crystal  symmetry  theory  result
Co5CuGa6  P2/m  r2SCAN  number of electrons in occupied 3d states per Co atom 8.0; occupied Co 3d band center relative to the Fermi level -1.99 eV; number of electrons in occupied 3d states per Cu atom 9.7; occupied Cu 3d band center relative to the Fermi level -4.10 eV; number of electrons in occupied 4s states per Ga atom 1.0; occupied Ga 4s band center relative to the Fermi level -7.90 eV
As2MgPd7Te2  I4/mmm  r2SCAN  number of electrons in occupied 4d states per Pd atom 9.3; occupied Pd 4d band center relative to the Fermi level -3.10 eV; number of electrons in occupied 4s states per As atom 1.7; occupied As 4s band center relative to the Fermi level -11.37 eV; number of electrons in occupied 4p states per As atom 3.4; occupied As 4p band center relative to the Fermi level -3.72 eV
CuGe3La4  Pmm2  r2SCAN  number of electrons in occupied 5d states per La atom 2.1; occupied La 5d band center relative to the Fermi level -1.66 eV; number of electrons in occupied 4f states per La atom 0.1; occupied La 4f band center relative to the Fermi level -1.39 eV; number of electrons in occupied 3d states per Cu atom 9.7; occupied Cu 3d band center relative to the Fermi level -2.99 eV
I3Y2  C2/m  r2SCAN+rVV10  number of electrons in occupied 4d states per Y atom 2.0; mean energy of the filled yttrium 4d states measured from the valence band edge -2.09 eV; number of electrons in occupied 5p states per I atom 5.3; mean energy of the filled iodine 5p states measured from the valence band edge -3.96 eV
Ge3Ni12Ti  P4/mmm  r2SCAN  number of electrons in occupied 3d states per Ti atom 2.9; occupied Ti 3d band center relative to the Fermi level -2.78 eV; number of electrons in occupied 3d states per Ni atom 8.9; occupied Ni 3d band center relative to the Fermi level -2.01 eV; number of electrons in occupied 4s states per Ge atom 1.5; occupied Ge 4s band center relative to the Fermi level -9.83 eV
GaHfNb2  Cmcm  r2SCAN  number of electrons in occupied 5d states per Hf atom 2.9; occupied Hf 5d band center relative to the Fermi level -1.75 eV; number of electrons in occupied 4d states per Nb atom 4.2; occupied Nb 4d band center relative to the Fermi level -1.81 eV; number of electrons in occupied 4s states per Ga atom 1.1; occupied Ga 4s band center relative to the Fermi level -6.78 eV
NH5FeP3O10  C2/c  r2SCAN+U  number of electrons in occupied 3p states per P atom 1.1; mean energy of the filled phosphorus 3p states measured from the valence band edge -5.52 eV; number of electrons in occupied 2p states per O atom 5.1; mean energy of the filled oxygen 2p states measured from the valence band edge -2.99 eV
Y2TiNi4Ge3  P-4m2  r2SCAN  number of electrons in occupied 4d states per Y atom 2.2; occupied Y 4d band center relative to the Fermi level -2.52 eV; number of electrons in occupied 3d states per Ti atom 2.9; occupied Ti 3d band center relative to the Fermi level -1.95 eV; number of electrons in occupied 3d states per Ni atom 8.8; occupied Ni 3d band center relative to the Fermi level -2.31 eV
Ag3Ga2La  Cmmm  r2SCAN  number of electrons in occupied 4s states per Ga atom 1.2; occupied Ga 4s band center relative to the Fermi level -6.64 eV; number of electrons in occupied 4p states per Ga atom 2.5; occupied Ga 4p band center relative to the Fermi level -3.00 eV
CuFePd4  Cmmm  r2SCAN  number of electrons in occupied 3d states per Fe atom 6.3; occupied Fe 3d band center relative to the Fermi level -4.06 eV; number of electrons in occupied 4d states per Pd atom 9.4; occupied Pd 4d band center relative to the Fermi level -2.83 eV; number of electrons in occupied 3d states per Cu atom 9.7; occupied Cu 3d band center relative to the Fermi level -2.46 eV
8H polytype of cadmium iodide  P3m1  r2SCAN+rVV10  number of electrons in occupied 4d states per Cd atom 10; mean energy of the filled cadmium 4d states measured from the valence band edge -7.72 eV; number of electrons in occupied 5p states per I atom 5.5; mean energy of the filled iodine 5p states measured from the valence band edge -1.47 eV
B3Ba3F5O9Sr4  P63mc  r2SCAN  number of electrons in occupied 5p states per Ba atom 5.9; mean energy of the filled barium 5p states measured from the valence band edge -10.89 eV; number of electrons in occupied 2p states per B atom 1.1; mean energy of the filled boron 2p states measured from the valence band edge -3.83 eV; number of electrons in occupied 2p states per O atom 5.1; mean energy of the filled oxygen 2p states measured from the valence band edge -2.15 eV